The Cu_i defect in cubic OsTa3 (space group No. 223) was studied in r2SCAN, where its Cu binding energy (one added atom) equals -3.62 eV, its ΔV_rel(Cu_i) equals 16.5 Å3 and its total magnetic moment of the cell with one extra Cu atom relative to the pristine cell equals 0.00 μB.